Computed values

formula, space group, case, theory, remark, surface energy σ [J/m²], experiment
fcc titanium(110) surface, -, 14.3 Å film, MEAM (force field), -, 2.27, Ti (P63/mmc): mean surface energy = 1.7 J/m²
rhombohedral Pb4CdSTe4(11-20) surface, "R3m, #160", 6.6 Å film, SCAN, doubtful: it includes the strain energy of another functional's geometry, 0.40, -